(V_N + H) near the interface of polar-oriented Al0.25Ga0.75N with overlying Si3N4, 1.4 Å into the Al0.25Ga0.75N from interface 1, the metal face, (0001), of Al0.25Ga0.75N against Si3N4 by DFT-HSE06 (remark: one site in one model; the passivant doesn't stay bonded at the defect; its depth differs with its charge; this method missed its lab check) => isotropic Ga-69 hyperfine coupling constant of the atom with the largest spin density, charge state +1 2272.6 MHz